First-principles data

CdTaNbO6 (Cm) | DFT (PBEsol) | incompressibility: 114 GPa
intermetallic Fe4PdNi7 (Cmmm) | PET-OMat-S (machine-learned potential) | incompressibility: 164 GPa
HfAu5 (Cmmm) | DFT (PBEsol) | incompressibility: 168 GPa
MgCdZn3Te5 (Cm) | DFT (PBEsol) | incompressibility: 45 GPa
AsP3 (R3) | DFT (r2SCAN) | incompressibility: 44 GPa
TaAlN2 (P3m1) | DFT (PBEsol) | incompressibility: 214 GPa
rubidium magnesium chromium hydride Rb2MgCrH6 (P-3m1) | DFT (r2SCAN) | incompressibility: 21 GPa
intermetallic TiIrPt (P6_3/mmc) | MACE-MPA-0 (machine-learned potential) | incompressibility: 252 GPa
YScGa6Al4N12 (C2) | MACE-MPA-0 (machine-learned potential) | incompressibility: 160 GPa
MgGaAlS3Te (P1) | DFT (PBEsol) | incompressibility: 38 GPa
intermetallic V3Fe4Ga (Pmmm) | PET-OMat-S (machine-learned potential) | incompressibility: 187 GPa
SnPbHgO2Cl2 (Cm) | DFT (PBEsol) | incompressibility: 30 GPa